Computed values

Calculations on copper iron rhodium oxide (Cu3FeRh4O9) [P-6m2, no. 187] (start: r²SCAN+U) with spin-polarised G0W0 from r2SCAN+U (with r2SCAN+U's spin-orbit coupling added) yield a separation between the conduction band edge and the lowest unoccupied d state (G0W0+SOC, r2SCAN+U starting point) of 0.00 eV.

Calculations on copper cadmium oxide (Cu2Cd3O5) [C2/c, no. 15] (start: r²SCAN+U) with spin-polarised G0W0 from r2SCAN+U (with r2SCAN+U's spin-orbit coupling added) yield a separation between the conduction band edge and the lowest unoccupied d state (G0W0+SOC, r2SCAN+U starting point) of 1.81 eV.

With spin-polarised G0W0 from r2SCAN+U (with r2SCAN+U's spin-orbit coupling added), we obtain for copper palladium oxide (CuPdO2) [P2/m, no. 10] (start: r²SCAN+U) a separation between the conduction band edge and the lowest unoccupied d state (G0W0+SOC, r2SCAN+U starting point) of 0.00 eV.